Computed values

When the (001) surface of Mg2Ir2Al (I4/mmm) is calculated with learned potential, on a structure that it relaxed and DFT didn't, the adsorption energy of H by a learned potential, on a structure that it relaxed and DFT didn't is -0.22 eV, the adsorption energy of CH3 by a learned potential, on a structure that it relaxed and DFT didn't is 0.99 eV and the adsorption energy of H less that of CH3 by a learned potential, on a structure that it relaxed and DFT didn't is -1.21 eV.
We ran learned potential, on a structure that it relaxed and DFT didn't on the (001) facet of CuHfGe$_{2}$ (P4/nmm, no. 129) and found that its adsorption energy of H by a learned potential, on a structure that it relaxed and DFT didn't is -0.18 eV, its adsorption energy of CH3 by a learned potential, on a structure that it relaxed and DFT didn't is 0.22 eV and its adsorption energy of H less that of CH3 by a learned potential, on a structure that it relaxed and DFT didn't is -0.40 eV.
When the (001) facet of Mo$_{2}$VS$_{4}$ (C2/m, no. 12) is calculated with learned potential, on a structure that it relaxed and DFT didn't, the adsorption energy of H by a learned potential, on a structure that it relaxed and DFT didn't is -0.31 eV, the adsorption energy of S by a learned potential, on a structure that it relaxed and DFT didn't is -1.47 eV and the adsorption energy of H less that of S by a learned potential, on a structure that it relaxed and DFT didn't is 1.16 eV.